Cu2HgSnTe4 (I-42m) (+2.25% biaxial strain in the (001) plane) was studied in DFT (PBEsol), where its calculated band gap equals 0.00 eV.